Compound & Symmetry & Case & Functional & Remark & Result \\
\hline
hexalithium uranate (Li6UO6) & R-3m, rhombohedral & (10-11) slab, 10.3 Å slab & HSE & - & specific surface energy 0.47 J/m2 \\
BaPdO3 & C2/m, monoclinic & - & MS0 & doubtful: it includes the strain energy of another functional's geometry & ΔE_f -1.75 eV/atom \\
CoPdAs6 & C2/m, monoclinic & - & MACE-MPA-0 (machine-learned potential) & - & ΔE_f -0.25 eV/atom \\
Ni4ZnAl3 & P4/mmm & (110) surface, 4.0 Å film & HSE12 & - & WF 4.58 eV \\
Cu2HgGeTe3S & Cm & - & HSE & - & theoretical band-gap energy 0.39 eV \\
A15 tungsten & - & substitutional Cr dopant (12-fold site), site fraction 1/32 & vdW-DF-cx & - & density of electronic states g(E) within roughly 0.4 eV on either side of the Fermi level 0.466 states/eV per atom \\
Ni6SbTe2 & I4mm, tetragonal & (100) slab, 3.8 Å slab & HSE & - & WF 4.61 eV \\
TiIrGe & Pnma & (001) surface, 14.7 Å film & r²SCAN+SOC & - & density of electronic states g(E) within roughly 0.2 eV on either side of the Fermi level 0.645 states/eV per atom \\
YPt3P & I4mm, tetragonal & - & HSE & - & density of electronic states g(E) within roughly 0.2 eV on either side of the Fermi level 0.270 states/eV per atom \\
MgLa2YO & P4/mmm, tetragonal & neutral vacant Mg site, 40-atom supercell, referenced to the pure elements & r²SCAN+SOC & - & formation enthalpy 2.02 eV \\
V2Sn2S5Se3 & Cm, monoclinic & - & rVV10 & - & density of electronic states g(E) within roughly 0.4 eV on either side of the Fermi level 0.513 states/eV per atom; spin polarization near E_F 16.17 %; largest on-site spin moment 1.083 Bohr magnetons \\
SbSe2 & C2/m, monoclinic & - & r²SCAN+D3(BJ) & - & theoretical min. direct gap 1.017 eV \\